Crystal  Symmetry  Method  Result
Pd3Se2S4  P-1  r2SCAN with spin-orbit coupling  spin splitting at the valence edge in r2SCAN 0.000 meV; Rashba coefficient of the valence edge in r2SCAN 0.00 eV Å; spin splitting at the conduction edge in r2SCAN 0.000 meV; Rashba coefficient of the conduction edge in r2SCAN 0.00 eV Å; valley splitting of the valence edge in r2SCAN 0.000 meV
P2Se3  I213  r2SCAN with spin-orbit coupling  spin splitting at the valence edge in r2SCAN 93 meV; spin splitting at the conduction edge in r2SCAN 34 meV; valley splitting of the valence edge in r2SCAN 0.000 meV
tetragonal RbMnO4 (rubidium permanganate)  I41/a  r2SCAN with spin-orbit coupling  spin splitting at the valence edge in r2SCAN 0.000 meV; Rashba coefficient of the valence edge in r2SCAN 0.00 eV Å; spin splitting at the conduction edge in r2SCAN 0.000 meV; Rashba coefficient of the conduction edge in r2SCAN 0.00 eV Å; valley splitting of the valence edge in r2SCAN 0.000 meV
tetragonal Cs2PdI4  I4/mmm  r2SCAN with spin-orbit coupling  spin splitting at the valence edge in r2SCAN 0.000 meV; Rashba coefficient of the valence edge in r2SCAN 0.00 eV Å; spin splitting at the conduction edge in r2SCAN 0.000 meV; Rashba coefficient of the conduction edge in r2SCAN 0.00 eV Å; valley splitting of the valence edge in r2SCAN 0.000 meV
orthorhombic Bi2O2S (bismuth oxysulfide)  Pnma  r2SCAN with spin-orbit coupling  spin splitting at the valence edge in r2SCAN 0.000 meV; Rashba coefficient of the valence edge in r2SCAN 0.00 eV Å; spin splitting at the conduction edge in r2SCAN 0.000 meV; Rashba coefficient of the conduction edge in r2SCAN 0.00 eV Å; valley splitting of the valence edge in r2SCAN 0.000 meV
cubic TlCl (thallium(I) chloride)  Pm-3m  r2SCAN with spin-orbit coupling  spin splitting at the valence edge in r2SCAN 0.000 meV; Rashba coefficient of the valence edge in r2SCAN 0.00 eV Å; spin splitting at the conduction edge in r2SCAN 0.000 meV; Rashba coefficient of the conduction edge in r2SCAN 0.00 eV Å; valley splitting of the valence edge in r2SCAN 0.000 meV
PdICl  Pca21  r2SCAN with spin-orbit coupling  spin splitting at the valence edge in r2SCAN 6 meV; Rashba coefficient of the valence edge in r2SCAN 0.14 eV Å; share of the valence edge's spins on one axis in r2SCAN 54 %; overall share of the valence edge's spins on one axis in r2SCAN 54 %; spin splitting at the conduction edge in r2SCAN 23 meV
tetragonal Tl2HgSnTe4  I-42m  r2SCAN with spin-orbit coupling  spin splitting at the valence edge in r2SCAN 0.000 meV; Rashba coefficient of the valence edge in r2SCAN 0.06 eV Å; share of the valence edge's spins on one axis in r2SCAN 50 %; overall share of the valence edge's spins on one axis in r2SCAN 50 %; spin splitting at the conduction edge in r2SCAN 3 meV
Cs2InSbCl6  Fm-3m  r2SCAN with spin-orbit coupling  spin splitting at the valence edge in r2SCAN 0.000 meV; Rashba coefficient of the valence edge in r2SCAN 0.00 eV Å; spin splitting at the conduction edge in r2SCAN 0.000 meV; Rashba coefficient of the conduction edge in r2SCAN 0.00 eV Å; valley splitting of the valence edge in r2SCAN 0.000 meV
orthorhombic BaCaSn  Pnma  r2SCAN with spin-orbit coupling  spin splitting at the valence edge in r2SCAN 0.000 meV; Rashba coefficient of the valence edge in r2SCAN 0.00 eV Å; spin splitting at the conduction edge in r2SCAN 0.000 meV; Rashba coefficient of the conduction edge in r2SCAN 0.00 eV Å; valley splitting of the valence edge in r2SCAN 0.000 meV
monoclinic Ra4SrUO8  C2  r2SCAN with spin-orbit coupling  spin splitting at the valence edge in r2SCAN 18 meV; spin splitting at the conduction edge in r2SCAN 1 meV; Rashba coefficient of the conduction edge in r2SCAN 0.01 eV Å; valley splitting of the valence edge in r2SCAN 0.000 meV
hexagonal KSnAs  P63mc  r2SCAN with spin-orbit coupling  spin splitting at the valence edge in r2SCAN 51 meV; Rashba coefficient of the valence edge in r2SCAN 0.59 eV Å; share of the valence edge's spins on one axis in r2SCAN 50 %; overall share of the valence edge's spins on one axis in r2SCAN 50 %; spin splitting at the conduction edge in r2SCAN 9 meV
tetragonal TlS  I4/mcm  r2SCAN with spin-orbit coupling  spin splitting at the valence edge in r2SCAN 0.000 meV; Rashba coefficient of the valence edge in r2SCAN 0.00 eV Å; spin splitting at the conduction edge in r2SCAN 0.000 meV; Rashba coefficient of the conduction edge in r2SCAN 0.00 eV Å; valley splitting of the valence edge in r2SCAN 0.000 meV
orthorhombic CaMgSi (calcium magnesium silicide)  Pnma  r2SCAN with spin-orbit coupling  spin splitting at the valence edge in r2SCAN 0.000 meV; Rashba coefficient of the valence edge in r2SCAN 0.00 eV Å; spin splitting at the conduction edge in r2SCAN 0.000 meV; Rashba coefficient of the conduction edge in r2SCAN 0.00 eV Å; valley splitting of the valence edge in r2SCAN 0.000 meV
tetragonal LuAgSe2  P-421m  r2SCAN with spin-orbit coupling  spin splitting at the valence edge in r2SCAN 1 meV; Rashba coefficient of the valence edge in r2SCAN 0.10 eV Å; share of the valence edge's spins on one axis in r2SCAN 50 %; overall share of the valence edge's spins on one axis in r2SCAN 50 %; spin splitting at the conduction edge in r2SCAN 0.000 meV
Cs4BiSbCl12  P4/mmm  r2SCAN with spin-orbit coupling  spin splitting at the valence edge in r2SCAN 0.000 meV; Rashba coefficient of the valence edge in r2SCAN 0.00 eV Å; spin splitting at the conduction edge in r2SCAN 0.000 meV; Rashba coefficient of the conduction edge in r2SCAN 0.00 eV Å; valley splitting of the valence edge in r2SCAN 0.000 meV
monoclinic Ag2BiTeI3  Pm  r2SCAN with spin-orbit coupling  spin splitting at the valence edge in r2SCAN 10 meV; Rashba coefficient of the valence edge in r2SCAN 0.34 eV Å; share of the valence edge's spins on one axis in r2SCAN 78 %; overall share of the valence edge's spins on one axis in r2SCAN 66 %; spin splitting at the conduction edge in r2SCAN 125 meV
trigonal RbBiF4  P-3m1  r2SCAN with spin-orbit coupling  spin splitting at the valence edge in r2SCAN 0.000 meV; Rashba coefficient of the valence edge in r2SCAN 0.00 eV Å; spin splitting at the conduction edge in r2SCAN 0.000 meV; Rashba coefficient of the conduction edge in r2SCAN 0.00 eV Å; valley splitting of the valence edge in r2SCAN 0.000 meV
tetragonal Cs3I2Cl3  P4/mmm  r2SCAN with spin-orbit coupling  spin splitting at the valence edge in r2SCAN 0.000 meV; Rashba coefficient of the valence edge in r2SCAN 0.00 eV Å; spin splitting at the conduction edge in r2SCAN 0.000 meV; Rashba coefficient of the conduction edge in r2SCAN 0.00 eV Å; valley splitting of the valence edge in r2SCAN 0.000 meV
Zr3Rh2IrBi3  Imm2  r2SCAN with spin-orbit coupling  spin splitting at the valence edge in r2SCAN 0.000 meV; spin splitting at the conduction edge in r2SCAN 4 meV; Rashba coefficient of the conduction edge in r2SCAN 0.18 eV Å; share of the conduction edge's spins on one axis in r2SCAN 98 %; overall share of the conduction edge's spins on one axis in r2SCAN 98 %
PbLa2Se4  I-42d  r2SCAN with spin-orbit coupling  spin splitting at the valence edge in r2SCAN 0.000 meV; spin splitting at the conduction edge in r2SCAN 16 meV; valley splitting of the valence edge in r2SCAN 0.000 meV
tetragonal BiNbO4 (bismuth niobate)  I41/amd  r2SCAN with spin-orbit coupling  spin splitting at the valence edge in r2SCAN 0.000 meV; Rashba coefficient of the valence edge in r2SCAN 0.00 eV Å; spin splitting at the conduction edge in r2SCAN 0.000 meV; Rashba coefficient of the conduction edge in r2SCAN 0.00 eV Å; valley splitting of the valence edge in r2SCAN 0.000 meV
Y3O3ICl2  C2/m  r2SCAN with spin-orbit coupling  spin splitting at the valence edge in r2SCAN 0.000 meV; Rashba coefficient of the valence edge in r2SCAN 0.00 eV Å; spin splitting at the conduction edge in r2SCAN 0.000 meV; Rashba coefficient of the conduction edge in r2SCAN 0.00 eV Å; valley splitting of the valence edge in r2SCAN 0.000 meV
rhombohedral TlSbF6 (thallium hexafluoroantimonate)  R-3  r2SCAN with spin-orbit coupling  spin splitting at the valence edge in r2SCAN 0.000 meV; Rashba coefficient of the valence edge in r2SCAN 0.00 eV Å; spin splitting at the conduction edge in r2SCAN 0.000 meV; Rashba coefficient of the conduction edge in r2SCAN 0.00 eV Å; valley splitting of the valence edge in r2SCAN 0.000 meV